First-principles data

A neutral interstitial H atom in rhombohedral LiYNCl (No. 160) (supercell size: 28 atoms) was studied in PBEsol, where its net μ<sub>spin</sub> per cell equals 1 μ_B and its maximum site-projected spin moment equals 0.104 μ_B. Within r2SCAN+D3(BJ), a neutral vacant Sc site (site 2 of 2) in tetragonal Sc<sub>3</sub>Y<sub>2</sub>N<sub>5</sub> (No. 139) (supercell size: 50 atoms) (remark: doubtful: the moment doesn't fit the electron count, so bands are partly filled on this k-mesh) is found to have a net μ<sub>spin</sub> per cell of 1.284 μ_B and a maximum site-projected spin moment of 0.194 μ_B. A Ge-for-Al substitution (site 2 of 5) in rhombohedral ordered AlP<sub>0.8</sub>As<sub>0.2</sub> (No. 160) (dopant: Ge, 6.67%) was studied in revTPSS (remark: doubtful), where its net μ<sub>spin</sub> per cell equals 0.250 μ_B and its maximum site-projected spin moment equals 0.038 μ_B. Within PBEsol, a N-for-O substitution (site 3 of 4) in monoclinic CuGaW<sub>2</sub>O<sub>8</sub> (No. 3) (dopant: N, 6.25%) is found to have a net μ<sub>spin</sub> per cell of 1 μ_B and a maximum site-projected spin moment of 0.383 μ_B. Within PBE, a Se_Cl center (next to 4 Bi, 4 Cl, 4 F and 1 Na) in NaBiF₂Cl₂ (P4mm) (sublattice concentration 1/8) is found to have a net μ<sub>spin</sub> per cell of 1 μ_B and a maximum site-projected spin moment of 0.319 μ_B. A Cu-for-Mg substitution (site 2 of 3) in monoclinic Mg<sub>5</sub>ZnO<sub>6</sub> (No. 12) (dopant: Cu, 20%) was studied in LDA, where its net μ<sub>spin</sub> per cell equals 1 μ_B and its maximum site-projected spin moment equals 0.563 μ_B. Within LDA, a neutral N interstitial in trigonal LaIn<sub>2</sub>N<sub>3</sub> (No. 164) (supercell size: 24 atoms) (remark: doubtful: the moment doesn't fit the electron count, so bands are partly filled on this k-mesh) is found to have a net μ<sub>spin</sub> per cell of 0.862 μ_B and a maximum site-projected spin moment of 0.267 μ_B. Within rev-vdW-DF2, a Hg-for-Ga substitution in orthorhombic CrGaS<sub>2</sub>Br<sub>2</sub> (No. 25) (dopant: Hg, 16.7%) is found to have a net μ<sub>spin</sub> per cell of 17 μ_B and a maximum site-projected spin moment of 2.802 μ_B.